NiPo (P63/mmc), (10-10) surface, 7.2 Å film by PET-MAD-S 1.6 (machine-learned potential) => E_surf 0.57 J m⁻²
Nb2LuLaO8 (P2, #3), V_Nb[0] (6-fold site), 24-site supercell by r2SCAN => mean radial shift ⟨Δr⟩ of the defect's first neighbours (negative if inward) 0.170 angstrom, maximum host-atom displacement 0.322 angstrom
BiLi2RbCl6 (R-3, #148) by PBEsol => unit-cell edge length a 6.568 angstrom, lattice parameter c 23.52 angstrom, ρ_calc 2.953 g/cc, mean nearest-neighbour distance 2.628 angstrom, shortest interatomic distance d_min 2.538 angstrom
InZnGeAs3 (Cm, #8), (010) surface plane, 8.2-Å-thick slab by r2SCAN => ionisation energy 5.11 eV
silver orthophosphate (Ag3PO4) (R3c, #161) by PBEsol => unit-cell edge length a 8.387 angstrom, lattice parameter c 10.62 angstrom
Ag2CuAl4 (Imm2), (010) surface, 5.8 Å film by PET-OMAD-S (machine-learned potential) (remark: doubtful: the cell's symmetry or starting geometry may have kept it from a lower structure) => E_surf 1.14 J m⁻²
NaGe6 (Cmcm, #63) by HSE03 => theoretical energy gap 0.00 eV
Chevrel-phase Mo6NpSe8, vanadium replacing molybdenum, substitution level 1/12 by PBEsol => net spin magnetic moment per cell 7.334 Bohr magnetons, maximum spin magnetic moment on a single atom 3.514 Bohr magnetons
NiNa2KO2 (I4/mmm, #139) by HSE06 => maximum spin magnetic moment on a single atom 0.924 Bohr magnetons
SnBa2Ge (Amm2, #38) by r2SCAN => unit-cell edge length a 4.511 angstrom, cell parameter along the b axis 5.250 angstrom, lattice parameter c 12.34 angstrom, ρ_calc 5.297 g/cc, mean nearest-neighbour distance 3.191 angstrom, shortest interatomic distance d_min 2.822 angstrom
SbSeCl (P63mc), sheet, 2 layers by evGW0@r2SCAN => theoretical energy gap 1.70 eV
NiPtCo2Fe2 (P-3m1, #164), (10-10) surface plane, 3.5-Å-thick slab by WC (remark: doubtful: it includes the strain energy of another functional's geometry) => E_surf 2.41 J m⁻²
Pb2NaCsBr6 (R3, #146) by r2SCAN => unit-cell edge length a 7.957 angstrom, lattice parameter c 20.85 angstrom
SnGe2C4Si (I-4, #82) by LDA (remark: doubtful: it includes the strain energy of another functional's geometry) => mixing enthalpy with respect to I-4 SnGe6Si and I-4 SnC6Si -81.83 meV atom⁻¹
InMnAgTe3 (P1, #1), Te_i[0], 36-site supercell by r2SCAN => maximum host-atom displacement 1.098 angstrom
K4Cu2SbBi (Amm2, #38), Zn_Cu, substitution level 1/8 by r2SCAN (remark: doubtful) => energy of substitution 0.22 eV